Relaxed structures from a DFT study of interstitial O at the Si core of the 90° Shockley partial in SiC (F-43m)

They can include metastable forms and reference structures, such as a clean host or a free molecule. Learned potentials proposed many of the starting structures, and made any amorphous part.

The defect in the dipole's cell (C288OSi288, charge +1, net moment 1 μB), relaxed in r2SCAN:
577
Lattice="15.0888 -15.1411 0.0158 16.9147 15.1411 -0.0209 0 0 12.3218" pbc="T T T"
Si 17.446 -12.281 0.013
C 12.052 -10.411 0.01
Si 13.833 -9.775 0.009
C 8.443 -7.877 0.017
C 13.823 -7.879 0.007
Si 15.607 -7.252 0.006
C 15.646 -5.361 0.004
C 20.928 -5.385 0.005
Si 22.701 -4.79 0.022
Si 6.586 -4.711 0.014
Si 17.435 -4.733 0.002
C 22.754 -2.904 0.023
C 27.843 -2.919 0.006
C 6.492 -2.83 0.01
Si 2.864 -2.2 0.01
Si 14.049 -2.191 -0.001
C 2.614 -0.306 0.021
C 14.329 -0.305 0
Si 5.897 0.37 0.03
Si 11.251 0.519 0.014
C 16.297 2.216 -0.004
C 27.267 2.159 0.005
Si 18.096 2.845 -0.007
Si 29.04 2.833 -0.007
Si 12.872 2.923 -0.004
C 18.161 4.735 -0.001
C 23.552 4.684 0.028
C 12.883 4.776 0.002
Si 25.353 5.333 0.005
Si 14.645 5.386 0
Si 19.956 5.354 0.004
C 9.339 7.233 -0.001
C 14.64 7.259 0.004
C 19.966 7.251 0.002
Si 11.103 7.848 0.019
Si 16.403 7.89 -0.001
Si 21.753 7.882 0.007
C 11.08 9.71 0.046
C 16.36 9.776 -0.005
C 21.72 9.781 -0.003
Si 12.825 10.353 0.004
Si 18.123 10.408 -0.008
C 18.023 12.299 -0.016
Si 14.466 12.907 -0.019
O 9.711 0.11 0.054
Si 23.549 2.757 0.064
Si 24.524 -2.326 0.169
C 25.057 -0.502 0.605
Si 8.58 0.46 1.242
C 26.589 -0.494 1.315
C 13.048 -12.933 1.546
C 14.735 -10.403 1.549
C 20.023 -10.364 1.536
Si 16.501 -9.768 1.548
C 11.13 -7.881 1.548
C 16.491 -7.883 1.545
C 21.775 -7.885 1.54
Si 18.261 -7.25 1.544
Si 12.929 -7.249 1.548
C 18.294 -5.37 1.542
C 7.545 -5.299 1.549
C 12.967 -5.346 1.546
Si 20.069 -4.755 1.545
Si 9.361 -4.66 1.512
Si 14.775 -4.727 1.545
C 20.153 -2.871 1.538
C 14.885 -2.833 1.546
C 9.398 -2.73 1.457
Si 16.706 -2.203 1.538
Si 11.337 -2.14 1.515
C 22.177 -0.383 1.488
C 16.955 -0.317 1.527
Si 18.778 0.311 1.498
Si 30.167 0.313 1.509
C 3.242 2.231 1.538
C 13.673 2.229 1.543
C 18.972 2.2 1.528
C 8.447 2.291 1.477
Si 20.804 2.805 1.533
Si 4.96 2.913 1.528
Si 10.217 2.918 1.525
Si 15.45 2.857 1.541
C 15.505 4.74 1.541
C 20.851 4.71 1.542
C 26.245 4.67 1.539
C 10.219 4.77 1.532
Si 6.69 5.403 1.515
Si 11.992 5.376 1.543
Si 17.284 5.37 1.54
C 17.291 7.26 1.54
C 22.667 7.252 1.549
Si 13.747 7.871 1.546
Si 19.071 7.889 1.54
C 13.71 9.747 1.548
C 19.034 9.785 1.536
Si 15.459 10.394 1.536
Si 20.811 10.425 1.535
C 15.365 12.28 1.523
Si 17.101 12.929 1.523
C 16.883 14.822 1.515
Si 14.807 -12.293 1.55
Si 11.13 -9.8 1.552
Si 23.546 -7.297 1.551
Si 7.544 -7.232 1.56
C 23.543 -5.451 1.558
Si 25.291 -4.841 1.624
C 3.806 -2.819 1.557
Si 21.928 -2.274 1.553
Si 26.964 -2.331 1.554
Si 5.581 -2.149 1.57
C 5.255 -0.26 1.636
C 11.791 -0.273 1.577
Si 3.433 0.345 1.581
Si 13.553 0.34 1.571
Si 26.269 2.729 1.551
Si 22.657 5.329 1.567
C 11.987 7.236 1.555
C 25.263 -2.998 1.713
C 24.387 2.108 1.655
Si 23.924 0.232 1.868
C 9.092 -0.277 2.901
Si 8.594 -2.115 3.032
C 29.274 -0.336 3.009
Si 21.35 0.268 3.018
Si 27.398 0.265 2.962
Si 7.575 2.949 3.027
C 7.579 4.797 3.045
C 15.705 -12.925 3.091
Si 17.45 -12.281 3.097
C 12.049 -10.418 3.089
C 17.39 -10.4 3.089
Si 13.831 -9.779 3.088
Si 19.143 -9.756 3.086
C 8.442 -7.881 3.097
C 13.823 -7.883 3.086
C 19.131 -7.888 3.085
Si 15.607 -7.254 3.085
Si 20.895 -7.275 3.082
Si 10.236 -7.228 3.085
C 15.647 -5.365 3.083
C 20.905 -5.419 3.085
C 10.254 -5.296 3.074
Si 22.671 -4.849 3.091
Si 12.079 -4.698 3.084
Si 17.434 -4.736 3.082
Si 6.646 -4.639 3.093
C 22.679 -3.023 3.088
C 27.845 -2.905 3.101
C 12.161 -2.794 3.088
C 17.541 -2.849 3.079
C 6.637 -2.662 3.091
Si 2.851 -2.201 3.091
Si 14.031 -2.191 3.088
Si 19.332 -2.225 3.076
C 2.592 -0.31 3.098
C 14.319 -0.309 3.117
C 19.557 -0.337 3.056
Si 0.801 0.324 3.075
Si 16.127 0.325 3.087
Si 10.875 0.362 3.073
C 11.024 2.24 3.064
C 16.299 2.213 3.079
C 21.665 2.156 3.096
C 27.242 2.165 3.064
C 5.817 2.353 3.07
Si 18.1 2.842 3.073
Si 29.028 2.822 3.06
Si 12.803 2.859 3.076
C 12.85 4.735 3.082
C 18.165 4.736 3.078
C 23.549 4.683 3.128
Si 25.353 5.33 3.087
Si 9.345 5.391 3.072
Si 14.624 5.364 3.08
Si 19.962 5.358 3.082
C 9.34 7.243 3.08
C 14.629 7.243 3.084
C 19.978 7.265 3.079
Si 11.107 7.844 3.101
Si 16.396 7.882 3.08
Si 21.771 7.904 3.085
C 11.09 9.695 3.128
C 16.355 9.768 3.076
C 21.758 9.83 3.075
Si 12.825 10.356 3.094
Si 18.117 10.404 3.073
C 18.014 12.293 3.065
Si 14.46 12.916 3.055
Si 5.986 0.503 3.214
Si 23.537 2.758 3.185
Si 24.359 -2.35 3.265
C 23.849 -0.516 3.729
Si 8.105 0.511 4.265
C 22.313 -0.505 4.403
C 26.733 -0.381 4.547
C 13.032 -12.936 4.623
Si 14.8 -12.297 4.629
C 14.731 -10.407 4.63
C 20.028 -10.364 4.634
Si 11.148 -9.777 4.63
Si 16.499 -9.771 4.629
C 11.139 -7.867 4.625
C 16.488 -7.886 4.626
C 21.779 -7.884 4.623
Si 18.258 -7.255 4.625
Si 23.548 -7.288 4.637
Si 7.543 -7.231 4.637
Si 12.934 -7.244 4.624
C 18.289 -5.378 4.623
C 23.545 -5.434 4.643
C 7.546 -5.297 4.633
C 12.97 -5.346 4.62
Si 20.063 -4.77 4.623
Si 9.361 -4.662 4.627
Si 14.777 -4.73 4.622
C 20.141 -2.897 4.619
C 3.8 -2.831 4.623
C 14.888 -2.841 4.621
C 9.398 -2.73 4.629
Si 21.911 -2.331 4.61
Si 26.958 -2.273 4.631
Si 11.295 -2.151 4.647
Si 16.706 -2.206 4.619
Si 5.566 -2.147 4.628
C 16.952 -0.32 4.62
Si 3.402 0.337 4.644
Si 13.444 0.342 4.644
Si 18.756 0.314 4.602
Si 30.141 0.31 4.571
C 3.248 2.23 4.623
C 13.642 2.222 4.62
C 18.958 2.204 4.616
C 8.438 2.318 4.557
Si 15.433 2.848 4.616
Si 20.784 2.819 4.62
Si 26.339 2.809 4.637
Si 4.971 2.912 4.622
Si 10.197 2.902 4.601
C 15.496 4.734 4.62
C 20.844 4.72 4.626
C 26.28 4.714 4.622
C 10.217 4.763 4.609
Si 22.651 5.341 4.648
Si 6.697 5.399 4.598
Si 11.986 5.37 4.625
Si 17.279 5.365 4.618
C 11.987 7.233 4.637
C 17.289 7.255 4.619
C 22.665 7.261 4.63
Si 13.747 7.866 4.626
Si 19.069 7.885 4.619
C 13.713 9.739 4.627
C 19.033 9.78 4.613
Si 15.458 10.395 4.615
Si 20.81 10.42 4.614
C 15.363 12.284 4.602
Si 17.1 12.93 4.602
C 16.873 14.823 4.585
Si 25.301 -4.829 4.682
C 25.278 -2.978 4.738
C 5.152 -0.282 4.681
C 11.57 -0.266 4.682
C 24.56 2.142 4.74
Si 24.989 0.258 4.952
C 7.818 -0.278 5.981
Si 21.525 0.258 6.045
Si 8.315 -2.136 6.104
C 19.65 -0.341 6.097
C 29.353 -0.34 6.125
Si 16.106 0.324 6.147
Si 27.562 0.264 6.081
C 21.699 2.157 6.136
C 5.874 2.255 6.146
Si 7.588 2.935 6.11
C 7.58 4.786 6.133
Si 9.346 5.386 6.149
C 18.023 12.298 6.145
Si 14.464 12.907 6.142
C 15.704 -12.925 6.171
Si 17.451 -12.281 6.171
C 12.052 -10.41 6.172
C 17.393 -10.397 6.17
Si 13.832 -9.775 6.17
Si 19.146 -9.744 6.166
C 8.443 -7.876 6.178
C 13.822 -7.879 6.167
C 19.138 -7.873 6.166
Si 15.607 -7.253 6.166
Si 20.908 -7.259 6.165
Si 10.24 -7.235 6.167
C 15.647 -5.364 6.163
C 20.929 -5.387 6.168
C 10.269 -5.319 6.156
Si 22.702 -4.791 6.183
Si 6.597 -4.696 6.172
Si 12.09 -4.712 6.161
Si 17.435 -4.736 6.162
C 22.755 -2.905 6.183
C 27.842 -2.919 6.167
C 6.52 -2.801 6.167
C 12.193 -2.818 6.158
C 17.546 -2.848 6.157
Si 2.865 -2.199 6.17
Si 14.038 -2.198 6.159
Si 19.345 -2.223 6.15
C 2.602 -0.31 6.187
C 14.297 -0.314 6.157
Si 0.794 0.323 6.162
Si 6.039 0.364 6.168
C 16.286 2.211 6.156
C 27.266 2.159 6.166
C 11.07 2.341 6.156
Si 18.09 2.843 6.153
Si 23.549 2.757 6.225
Si 29.038 2.833 6.154
Si 12.828 2.897 6.159
C 18.158 4.733 6.16
C 23.552 4.685 6.189
C 12.868 4.761 6.165
Si 25.353 5.334 6.165
Si 14.633 5.377 6.162
Si 19.955 5.355 6.164
C 9.341 7.238 6.158
C 14.636 7.253 6.166
C 19.967 7.254 6.162
Si 11.105 7.85 6.179
Si 16.4 7.887 6.16
Si 21.756 7.888 6.167
C 11.08 9.711 6.207
C 16.36 9.773 6.156
C 21.728 9.791 6.157
Si 12.825 10.354 6.165
Si 18.123 10.407 6.153
Si 24.524 -2.326 6.329
Si 10.91 0.498 6.296
C 25.057 -0.502 6.765
Si 8.803 0.514 7.358
C 26.588 -0.494 7.476
C 9.402 -2.712 7.627
C 22.178 -0.384 7.648
C 8.453 2.322 7.638
C 13.047 -12.933 7.706
Si 14.806 -12.292 7.709
C 14.735 -10.403 7.709
C 20.033 -10.375 7.698
Si 11.129 -9.799 7.713
Si 16.501 -9.768 7.708
C 11.129 -7.879 7.71
C 16.49 -7.883 7.706
C 21.778 -7.892 7.703
Si 12.929 -7.251 7.708
Si 18.261 -7.251 7.705
Si 23.547 -7.298 7.712
Si 7.545 -7.229 7.72
C 23.543 -5.451 7.72
C 12.967 -5.35 7.706
C 18.294 -5.37 7.704
C 7.548 -5.292 7.71
Si 20.069 -4.756 7.706
Si 9.364 -4.653 7.676
Si 14.775 -4.731 7.703
C 20.154 -2.872 7.699
C 3.816 -2.815 7.715
C 14.888 -2.839 7.699
Si 21.929 -2.275 7.713
Si 26.963 -2.33 7.715
Si 5.599 -2.158 7.726
Si 11.339 -2.153 7.687
Si 16.709 -2.205 7.694
C 11.751 -0.297 7.743
C 16.965 -0.32 7.671
Si 3.449 0.347 7.714
Si 13.515 0.331 7.712
Si 18.783 0.31 7.65
Si 30.163 0.313 7.67
C 3.26 2.23 7.696
C 13.654 2.22 7.699
C 18.974 2.2 7.684
Si 26.268 2.73 7.712
Si 20.805 2.805 7.692
Si 4.983 2.901 7.673
Si 15.437 2.851 7.698
Si 10.206 2.951 7.687
C 15.499 4.737 7.701
C 20.852 4.711 7.702
C 26.244 4.67 7.7
C 10.222 4.794 7.701
Si 22.658 5.33 7.727
Si 6.7 5.394 7.676
Si 11.993 5.382 7.705
Si 17.28 5.369 7.7
C 11.989 7.241 7.717
C 17.291 7.259 7.701
C 22.669 7.255 7.71
Si 13.748 7.873 7.707
Si 19.071 7.89 7.7
C 13.711 9.748 7.708
C 19.037 9.787 7.696
Si 15.459 10.394 7.696
Si 20.815 10.427 7.696
C 15.365 12.28 7.683
Si 17.1 12.929 7.682
C 16.875 14.821 7.675
Si 25.291 -4.841 7.785
C 5.319 -0.268 7.756
C 24.388 2.108 7.816
C 25.263 -2.998 7.874
Si 23.925 0.232 8.029
C 9.04 -0.255 9.146
Si 27.397 0.265 9.123
C 15.708 -12.924 9.247
Si 17.453 -12.279 9.249
C 12.049 -10.418 9.25
C 17.391 -10.399 9.247
Si 13.831 -9.778 9.248
Si 19.145 -9.759 9.242
C 13.822 -7.883 9.247
C 19.131 -7.89 9.244
Si 15.607 -7.254 9.246
Si 20.896 -7.277 9.243
Si 10.235 -7.225 9.248
C 15.647 -5.364 9.244
C 20.905 -5.421 9.246
C 10.255 -5.29 9.238
Si 12.084 -4.704 9.245
Si 17.434 -4.735 9.242
C 22.678 -3.023 9.25
C 12.175 -2.808 9.247
C 17.541 -2.847 9.238
Si 2.854 -2.203 9.247
Si 14.044 -2.192 9.24
Si 19.333 -2.224 9.236
Si 8.582 -2.104 9.206
C 2.6 -0.309 9.234
C 14.363 -0.312 9.231
C 19.558 -0.336 9.213
C 29.273 -0.336 9.17
Si 0.801 0.325 9.224
Si 16.15 0.325 9.225
Si 21.35 0.268 9.177
C 11.022 2.245 9.225
C 16.306 2.214 9.23
C 27.242 2.165 9.225
C 5.837 2.327 9.236
Si 18.104 2.843 9.229
Si 29.028 2.822 9.221
Si 7.595 2.927 9.193
Si 12.808 2.861 9.236
C 12.851 4.737 9.244
C 18.167 4.737 9.237
C 7.583 4.781 9.217
Si 25.353 5.331 9.247
Si 9.345 5.394 9.238
Si 14.626 5.366 9.241
Si 19.963 5.359 9.242
C 9.338 7.245 9.245
C 14.63 7.245 9.245
C 19.978 7.265 9.24
Si 16.397 7.883 9.241
Si 21.772 7.904 9.246
C 16.356 9.77 9.236
C 21.759 9.83 9.237
Si 18.119 10.404 9.233
C 18.017 12.294 9.223
Si 14.46 12.916 9.215
C 8.443 -7.879 9.258
Si 22.671 -4.849 9.253
Si 6.647 -4.643 9.256
C 27.845 -2.905 9.262
C 6.636 -2.67 9.255
Si 10.902 0.366 9.254
Si 5.938 0.494 9.329
C 21.666 2.157 9.255
Si 23.538 2.758 9.345
C 23.549 4.683 9.289
Si 11.107 7.845 9.262
C 11.089 9.696 9.289
Si 12.825 10.357 9.254
Si 24.358 -2.35 9.427
C 23.848 -0.516 9.891
C 22.311 -0.504 10.564
C 26.733 -0.381 10.708
Si 30.143 0.31 10.729
Si 8.231 0.494 10.653
C 16.88 14.825 10.741
C 13.033 -12.936 10.782
Si 14.8 -12.297 10.787
C 14.731 -10.407 10.789
C 20.027 -10.368 10.789
Si 11.148 -9.777 10.791
Si 16.499 -9.771 10.788
C 11.139 -7.867 10.785
C 16.487 -7.886 10.787
C 21.778 -7.887 10.784
Si 18.258 -7.254 10.783
Si 23.547 -7.288 10.8
Si 7.545 -7.231 10.799
Si 12.935 -7.245 10.786
C 18.288 -5.376 10.784
C 23.544 -5.435 10.806
C 7.547 -5.297 10.796
C 12.972 -5.346 10.782
Si 20.062 -4.769 10.783
Si 25.3 -4.829 10.844
Si 9.362 -4.652 10.793
Si 14.778 -4.727 10.783
C 20.139 -2.895 10.78
C 3.796 -2.832 10.783
C 14.893 -2.836 10.78
C 9.396 -2.707 10.8
Si 21.91 -2.331 10.771
Si 26.958 -2.274 10.792
Si 5.564 -2.164 10.788
Si 16.709 -2.202 10.778
Si 11.331 -2.144 10.802
C 5.146 -0.287 10.798
C 11.758 -0.271 10.77
C 16.959 -0.316 10.776
Si 3.382 0.347 10.779
Si 13.552 0.341 10.754
Si 18.76 0.316 10.761
C 3.244 2.233 10.776
C 13.672 2.229 10.772
C 18.961 2.206 10.775
C 8.443 2.312 10.753
Si 20.786 2.82 10.78
Si 26.339 2.809 10.798
Si 4.967 2.912 10.789
Si 10.216 2.904 10.769
Si 15.453 2.856 10.771
C 15.505 4.74 10.779
C 20.845 4.721 10.787
C 26.28 4.714 10.783
C 10.219 4.762 10.775
Si 22.651 5.341 10.809
Si 6.697 5.396 10.761
Si 11.991 5.373 10.786
Si 17.285 5.369 10.778
C 11.987 7.234 10.798
C 17.292 7.257 10.78
C 22.665 7.26 10.791
Si 13.749 7.868 10.787
Si 19.07 7.886 10.78
C 13.714 9.74 10.787
C 19.032 9.78 10.774
Si 15.459 10.396 10.775
Si 20.808 10.416 10.775
C 15.364 12.286 10.762
Si 17.102 12.931 10.761
C 25.278 -2.978 10.9
C 24.559 2.142 10.901
Si 24.989 0.258 11.114
C 7.55 -0.326 12.22
Si 21.523 0.259 12.208
Si 27.564 0.264 12.242
C 15.701 -12.925 12.329
C 17.391 -10.396 12.329
Si 19.142 -9.742 12.325
C 19.136 -7.871 12.324
Si 20.906 -7.257 12.324
Si 10.241 -7.236 12.327
C 10.271 -5.32 12.316
Si 12.091 -4.711 12.323
C 12.203 -2.813 12.32
C 17.544 -2.844 12.32
Si 19.344 -2.221 12.312
Si 8.275 -2.144 12.282
C 19.646 -0.339 12.262
C 29.357 -0.339 12.286
Si 0.797 0.324 12.319
Si 16.126 0.328 12.312
C 21.697 2.158 12.298
C 5.841 2.261 12.316
C 11.128 2.346 12.311
Si 7.567 2.932 12.288
C 7.572 4.782 12.3
Si 9.342 5.38 12.312
